Simulation summary

GGA-PBE predicts that ScInAl<sub>2</sub>N<sub>4</sub> [Aem2] has a mean electron mass of 0.29 m_e.